[DFT (PBE)] TaNbO5 in C2/m (remark: doubtful: it includes the strain energy of another functional's geometry): excess enthalpy over a mechanical mixture of Cmmm Ta2O5 and Cmmm Nb2O5 = -0.420 meV atom⁻¹